{"compound": "hexagonal TaSi2", "system": "(0001) face, 8.8 Å thick film", "method": "DFT (PBE)", "workfunction [eV]": 4.2, "experimental value": "TaSi2 (P6222): work function = 4.71 eV (298 K)"}
{"compound": "rock-salt NaF", "space_group": "Fm-3m", "method": "HSE06@PBE", "calculated band gap [eV]": 8.5, "experimental value": "band gap = 11.6 eV (NaCl structure)"}
{"compound": "trigonal GaAlNP", "space_group": "P3m1", "system": "neutral gallium-on-phosphorus antisite (next to 3 Al and 1 Ga), referenced to the elemental phases, 32 atoms per supercell, biaxial ε_∥ = +0.8% in (0001)", "method": "DFT (PBE)", "remark": "doubtful", "E_f [eV]": 2.4}
{"compound": "Ge5Si", "space_group": "P3m1", "method": "PBE0", "calculated widest gap in the density of states around E_F [eV]": 1.771, "calculated energy of the lowest unoccupied state relative to the highest occupied state [eV]": 1.771}
{"compound": "orthorhombic CsTlP2S6", "space_group": "Imm2", "system": "(100) face, 14.2 Å thick film", "method": "DFT (PBE)", "ionization energy [eV]": 5.5}
{"compound": "zinc-blende GaN", "space_group": "F-43m", "system": "As substituting for N, 1 in 27", "method": "DFT (PBE)", "remark": "doubtful: it includes the strain energy of another functional's geometry", "substitution energy E_sub [eV]": 3.1}
{"compound": "trigonal ZrTi2S6", "space_group": "P-3m1", "system": "bromine at the sulfur position (site 2 of 3), 16.7% Br doping", "method": "HSE06 hybrid DFT", "remark": "doubtful: the moment doesn't fit the electron count, so bands are partly filled on this k-mesh", "calculated energy of the lowest unoccupied state relative to the highest occupied state [eV]": 0.000, "total magnetization of the cell [Bohr magnetons]": 0.520, "maximum local spin moment [Bohr magnetons]": 0.168}
{"compound": "monoclinic KSbSe2", "space_group": "P2/c", "system": "(001) face, 18.8 Å thick film", "method": "r2SCAN meta-GGA", "ionization energy [eV]": 5.0}
{"compound": "strontianite (SrCO3)", "space_group": "Pnma", "system": "(001) surface, 12.8 Å film", "method": "DFT (PBE)", "specific surface energy [J m-2]": 0.6}
{"compound": "Ti4PdPt3Sn4", "space_group": "P-43m", "method": "rSCAN", "ΔH_f [eV atom⁻¹]": -0.9}
{"compound": "orthorhombic SnWO5", "space_group": "Pmc2_1", "method": "DFT-LDA", "mean atomic volume [Å3/atom]": 13}
{"compound": "orthorhombic Ag3Zn3Ge2", "space_group": "Pmm2", "system": "neutral silver monovacancy (site 1 of 2), periodic cell with 32 atoms", "method": "DFT (PBE)", "mean outward NN displacement Δr around the defect [Å]": -0.050, "greatest distance moved by any host atom [Å]": 0.140}
{"compound": "TaVO5", "space_group": "Pmn21", "system": "(100) surface, 3.8 Å film", "method": "r2SCAN meta-GGA", "specific surface energy [J m-2]": 0.6}
{"compound": "SnF2", "space_group": "P41212", "method": "DFT (PBE)", "ΔH_f [eV atom⁻¹]": -2.3, "experimental value": "SnF2 (monoclinic, C2/c): formation enthalpy = -649 kJ/mol"}
{"compound": "orthorhombic ordered Hf0.5Zr0.5H2", "space_group": "Imma", "system": "titanium at the zirconium position (site 2 of 2), substitution level 1/4", "method": "r2SCAN meta-GGA", "substitution energy E_sub [eV]": 0.4}
{"compound": "orthorhombic AgAuS", "space_group": "Cmcm", "system": "(100) face, 4.5 Å thick film", "method": "DFT (PBEsol)", "electron affinity [eV]": 3.1}
{"compound": "gray As", "method": "DFT (PBEsol)", "calculated energy of the lowest unoccupied state relative to the highest occupied state [eV]": 0.000}
{"compound": "monoclinic SnPtS2Se2", "space_group": "P2/m", "method": "MACE-MPA-0+D3(BJ) (machine-learned potential)", "wavenumber of the lowest-lying optical phonon at the Brillouin zone centre (negative if imaginary) [1/cm]": 83.21}
{"compound": "TiCo", "space_group": "Pm-3m", "system": "(110) surface, 8.3 Å film", "method": "PET-OMat-S (machine-learned potential)", "specific surface energy [J m-2]": 1.7}
{"compound": "trigonal HfZrCrN3", "space_group": "P3m1", "system": "neutral nitrogen interstitial, periodic cell with 36 atoms", "method": "DFT (PBE)", "density of electronic states g(E) within roughly 0.4 eV on either side of the Fermi level [states/eV per atom]": 0.284, "spin polarisation of the electronic states near the Fermi level [%]": 9.38, "total magnetization of the cell [Bohr magnetons]": 0.826, "maximum local spin moment [Bohr magnetons]": 2.087}
{"compound": "orthorhombic SnSi2CGe2", "space_group": "Imm2", "system": "(100) face, 7.2 Å thick film", "method": "optB88-vdW", "calculated band gap [eV]": 0.0}
{"compound": "orthorhombic Ni2Ge", "space_group": "Pnma", "system": "(010) face, 7.7 Å thick film", "method": "rVV10", "density of electronic states g(E) within roughly 0.2 eV on either side of the Fermi level [states/eV per atom]": 0.657}
{"compound": "cubic ZrN", "system": "(110) face, 16.3 Å thick film", "method": "DFT (PBE)", "density of electronic states g(E) within roughly 0.2 eV on either side of the Fermi level [states/eV per atom]": 0.411}
{"compound": "orthorhombic KTiSn2O6", "space_group": "Amm2", "method": "DFT (PBEsol)", "mean atomic volume [Å3/atom]": 19}